Task: estimate the LAK on r²SCAN geometries result for Si3Ge (P-4m2) with P on 4.17% of the Si sites (1.5×10²¹ cm⁻³) (ordered alloy, periodic array of neutral dopants, site beside 4 Si, at the undoped r2SCAN lattice, site symmetry -42m, no spin-orbit coupling) (remark: the same calculation in HSE06 missed its lab check; another form is close in energy, and other methods may prefer it).
Answer: optical effective mass along the c axis (undoped host, rigid bands, same electron concentration) 0.508 m_e and conductivity effective mass perpendicular to c (pristine host, rigid-band model, same electron density) 0.457 m_e

Q: What does DFT (r2SCAN) give for O vacancy with 2 added F atoms near the amorphous Al2O3/amorphous InGaZn4O7 interface (5.2 Å into the amorphous Al2O3 from interface 1) (remark: one site in one model; a nearby site is lower; a lower state of another sort isn't counted; includes a wider rearrangement of the stack; a lower structure may be missing; not checked against measurements)?
A: The defect passivation energy, F2 molecule reference, mid-gap Fermi level of amorphous InGaZn4O7 (negative = energy released) is -5.90 eV and the ΔE for passivation by 2 HF with H2 released, negative if exothermic, EF at mid-gap of a-InGaZn4O7 is -0.26 eV.

Q: What does LAK on r²SCAN geometries give for an O atom (bonded to 3 In at 2.06 to 2.11 Å) (the lower in coupling of 2 such) in a-In-Ga-O (cation ratio In:Ga = 3:1) (defect-free, quenched sample 2) (remark: such values missed their lab check; a learned potential made the glass)?
A: The C_Q(¹⁷O) is 4.64 MHz.

Task: estimate the r²SCAN on HSE06 geometries result for the Ni(Ga) defect in GaN (charge 0, spin 3/2, about C3v symmetry, nucleus: Ga with 4 N at 1.95 Å, 5.18 Å from the atom with the most spin).
Answer: ⁶⁹Ga quadrupole coupling constant 1.70 MHz and atomic spin population (Voronoi partitioning) -0.001 electrons

Task: estimate the rev-vdW-DF2 result for Y/1H-TaS2 free-standing monolayer with one S2 double vacancy, both S atoms of a column removed (one Y atom) (where it lands, in a periodic sheet of 46 atoms).
Answer: vacuum level on the atom's side minus Fermi level 4.94 eV

Q: What does scalar-relativistic ωB97M-V give for a single gas-phase pair of neutral Na and Co atoms (lowest electronic state found, relative to the separate atoms) (remark: not checked against measurements)?
A: The energy relative to the separated atoms at R = 1 Å is 48.72 eV, the energy relative to the separated atoms at R = 1.1 Å is 30.27 eV, the energy relative to the separated atoms at R = 1.2 Å is 19.27 eV, the energy relative to the separated atoms at R = 1.3 Å is 12.51 eV, the energy relative to the separated atoms at R = 1.4 Å is 8.016 eV and the energy relative to the separated atoms at R = 1.5 Å is 5.176 eV.

Q: What does LAK on r²SCAN geometries give for an O atom (bonded to 1 In and 2 Ga; 3.65 Å from the defect) at an O vacancy holding one H (charge -1; as H on metal; the missing O was bonded to 1 In and 2 Ga; nearest metals Ga at 1.9 Å, In at 2.5 Å, Ga at 2.7 Å, In at 3.0 Å and In at 3.6 Å) in a-In–Ga–Zn–O with cation ratio In:Ga:Zn = 1:2:1 (remark: such values missed their lab check; a learned potential made the glass; metals trap two of the electrons, and in HSE06 such forms are almost never as stable as charge +1; includes a lasting rearrangement of the glass)?
A: The C_Q(¹⁷O) is 5.84 MHz.

Q: What does rev-vdW-DF2 give for one cesium atom on an unsupported, defect-free monolayer of 1H-TaS2 (where it lands, in a periodic sheet of 48 atoms)?
A: The vacuum level on the atom's side minus Fermi level is 4.31 eV.

Task: estimate the DD-PBE0 on HSE06 geometries result for interstitial B in monoclinic HfO2 (space group P21/c) (charge -2, spin 1/2, about C1 symmetry, nucleus: Hf with 7 O at 2.02 to 2.40 Å and 1 B at 2.66 Å, 2.66 Å from the atom with the most spin) (remark: this charge is never the stable one).
Answer: atomic spin population (Voronoi partitioning) 0.032 electrons

Task: estimate the r²SCAN-D4/SMD//B3LYP-D4 with no outer waters result for the aqueous conversion of [Mn(NH3)2(H2O)4]²⁺ (octahedral, sextet) to [Mn(NH3)2(H2O)3]²⁺ (trigonal bipyramidal, sextet) (balanced by liquid water) (remark: not checked against measurements).
Answer: Gibbs energy change under standard-state conditions at 25 °C 15.1 kJ mol⁻¹

Task: estimate the r²SCAN+rVV10 result for a neutral Sn atom on Ge's site in (2×1) phase of Cl-covered Ge(001) (1.28 nm² cell) (remark: this method missed its lab check).
Answer: energy of the atom in the outermost layer relative to the ninth layer -0.27 eV, second-layer (first subsurface layer) segregation energy, referenced to the ninth layer, negative if favourable -0.04 eV, ΔE(9→3) between dimer rows, negative when favorable -0.18 eV, energy of the atom in the third layer under a dimer row relative to the ninth layer 0.05 eV, fourth-layer segregation energy between the dimer rows, referenced to the ninth layer, negative if favourable -0.12 eV and E(layer 4, under a dimer row) − E(layer 9) 0.09 eV

Q: What does ωB97M-V//ωB97X-D3(BJ) give for the electron-attachment-induced fragmentation of vapor-phase BCl3(PH3) into BCl2(PH3)⁻ and neutral Cl (remark: not checked against measurements)?
A: The minimum energy thermochemically required for the reaction at 0 K is 3.52 eV.

Task: estimate the DFT (r2SCAN) result for an In atom (neighbours O at 2.09, 2.11, 2.13, 2.21 and 2.32 Å; nearest metal In at 2.99 Å; 1.93 Å from the defect) at an O vacancy holding one H (charge 0; as H on metal; the missing O was bonded to 2 In, 1 Ga and 1 Zn; nearest metals In at 1.9 Å, In at 2.0 Å, In at 2.6 Å, In at 2.8 Å and Ga at 3.4 Å) in a-In–Ga–Zn–O with cation ratio In:Ga:Zn = 2:3:1 (remark: not checked against measurements; a learned potential made the glass; this method's Ga and In couplings were 30 to 70% too small in two measured radicals; the isotropic part lacks core polarization; this form is never the stable one in HSE06).
Answer: ¹¹⁵In isotropic hyperfine coupling constant 817 MHz, ¹¹⁵In HFCC (smallest-magnitude principal component) 771 MHz, A_mid(¹¹⁵In) (hyperfine principal value of intermediate magnitude) 773 MHz and largest-magnitude eigenvalue of the In-115 hyperfine matrix 907 MHz

Q: What does DFT (r2SCAN) give for Hf-Si divacancy in HfSi (space group Pnma) (remark: not checked against measurements; a lower path may exist)?
A: The activation volume of migration along the c axis is -3.7 Å^3, the harmonic TST attempt frequency (Vineyard) for hops along c is 790 THz and the absolute value of the imaginary vibrational frequency at the transition state for the jump along the c axis is 4.7 THz.

Task: estimate the RPBE-D3//r²SCAN+rVV10 result for bis(1-dimethylamino-2-propoxo)copper adsorbed on α-cristobalite SiO2(101) with 4.9 single silanols per nm² (coverage 0.61 per nm², intact) (remark: the same calculation in r2SCAN+rVV10 missed its lab check).
Answer: E_slab+ads − E_slab − E_ads,free -1.77 eV

Q: What does TASK on r²SCAN geometries give for tetragonal SnO2 (P42/mnm) with 4.17% of the Sn atoms replaced by Mo (1.1×10²¹ cm⁻³) (periodic array of neutral dopants, at the undoped r2SCAN lattice, no spin-orbit coupling) (remark: not checked against measurements)?
A: The M_tot per dopant is 2 μB, the atom-resolved magnetic moment M(Mo) is 1.80 μB and the magnetic moment on the nearest neighbors of Mo is -0.11 μB.